Simulation summary

Formula  Space group  System  experiment  Theory  Remark  Result
CdTeMoO6  P-421m  2D sheet, N = 2 layers  bulk CdTeMoO6 (tetragonal, P-421m): band gap = 3.59 eV  HSE06@PBE  -  theoretical smallest direct gap 4.662 eV
In3Al2PAs4  R3m  (11-20) facet, thickness t = 6.3 Å  -  PBE  -  mean nearest-neighbour (NN) spacing 2.537 Å; distance between the top and bottom atomic planes of the slab 4.962 Å; minimum distance between any two atoms 2.364 Å
GaSe  P63/mmc  (10-10) facet, thickness t = 13.0 Å  -  PBE  -  surface formation energy 0.30 J/m²
HfZrO4  -  (001)-oriented film, film thickness ca. 7 Å, Miller indices {100} in the underlying tetragonal lattice, S substitution at the outermost O positions  -  PBEsol  -  theoretical band-gap energy 0.00 eV
Sn2Si6GeC7  Imm2  -  -  MACE-MPA-0 (machine-learned potential)  -  E_form 0.33 eV atom⁻¹
HgZn3S4  Cm  (010) facet, thickness t = 3.9 Å  -  HSE06@PBE  -  CBM depth below vacuum 3.43 eV
WMoC2  P-3m1  In incorporated on the Mo sublattice (In_Mo), In doping level: 11.1%  -  LDA  -  mean density of states in a window of roughly ±0.4 eV centred on E_F 0.332 states/eV per atom
A-type Lu2O3  P-3m1  (0001) surface, 11.4 Å film  Lu2O3 (Ia-3): electron affinity = 2 eV  r2SCAN  -  CBM depth below vacuum 2.45 eV
V3Sb2  R-3m  -  -  rev-vdW-DF2  doubtful: it includes the strain energy of another functional's geometry  E_form -0.14 eV atom⁻¹
Hf2SSe2Te  P3m1  Br incorporated on the Te sublattice (Br_Te), Br doping level: 25%  -  r2SCAN  doubtful  mean density of states in a window of roughly ±0.4 eV centred on E_F 0.189 states/eV per atom
merenskyite (PdTe2)  -  -  band gap = 0 eV (C6, a metal, no gap)  LDA  -  theoretical band-gap energy 0.00 eV
FeCu3Co4Mn4Ni4  I4mm  -  -  PBEsol  doubtful: it includes the strain energy of another functional's geometry  E_form 0.09 eV atom⁻¹
Hf2Ti4C3N3  P1  neutral C vacancy (V_C) (site 3 of 3), 24-atom simulation cell  -  r2SCAN  -  mean density of states in a window of roughly ±0.4 eV centred on E_F 0.326 states/eV per atom
rock-salt NbC  Fm-3m  -  -  PBEsol  -  DOS at the Fermi level 0.373 states/eV per atom; mean Fermi velocity ⟨v_F⟩ 8.042 10⁵ m/s
hexagonal Li3P  -  (11-20) facet, thickness t = 4.2 Å  -  PBE  -  CBM depth below vacuum 2.27 eV
Na3Li3ZnGa2  Cm  -  -  PET-OMat-S (machine-learned potential)  doubtful  arithmetic mean of the Voigt and Reuss shear moduli 6.16 GPa; Hill-averaged Young's modulus 16.71 GPa; highest Gamma-point phonon wavenumber of the calculated cell 295.9 cm⁻¹; enthalpy of mixing ΔH_mix from the C2/m end members Na6ZnGa2 and Li6ZnGa2 46.19 meV atom⁻¹; VRH Poisson's ratio 0.356; longitudinal wave velocity of the polycrystalline aggregate 3.368 km/s
MgZn3Si4N8  P1  -  -  PBEsol  -  mean bond length at the Mg site for 4-fold coordination 2.070 Å
TaAl  P4/mmm  (110) facet, thickness t = 11.9 Å  -  SCAN  -  E_vac − E_F 4.20 eV
ZrTi3O8  P1  neutral O vacancy (V_O) (site 8 of 8), 24-atom simulation cell  -  HSE06  -  theoretical widest DOS gap near the Fermi level E_F 2.792 eV; theoretical E_gap (HOMO-LUMO) 1.146 eV
Ga2PAs  C2/m  -  -  MACE-MPA-0 (machine-learned potential)  -  E_form -0.25 eV atom⁻¹
ZnGa2S4  -  (101)-oriented film, thickness: approx. 9 Å, indexing: ordered cell, substitution: O for outermost S  -  HSE06@PBE  -  theoretical smallest direct gap 3.751 eV
Tl2FeGeTe4  I-42m  (100) facet, thickness t = 12.3 Å  -  PBEsol  -  theoretical band-gap energy 0.15 eV
K5Sr2P3  I4/mmm  -  -  MACE-MPA-0+D3(BJ) (machine-learned potential)  -  single-crystal elastic constant C44 15.14 GPa; highest Gamma-point phonon wavenumber of the calculated cell 219.9 cm⁻¹; VRH Poisson's ratio 0.249; longitudinal wave velocity of the polycrystalline aggregate 4.270 km/s; v_t (polycrystal) 2.469 km/s; Debye temperature from elastic wave velocities 259.1 K
1T''-NbTe2  -  (010) facet, thickness t = 7.2 Å  -  PBE  -  surface formation energy 0.49 J/m²